PtCo2Si6 (Immm) by PBEsol → volumetric mass density 6.562 g cm⁻³, average nearest-neighbor distance 2.324 angstrom, a 3.813 angstrom, b 5.593 angstrom, c-axis length 11.43 angstrom, avg. NN distance at the Pt site (8 neighbors) 2.472 angstrom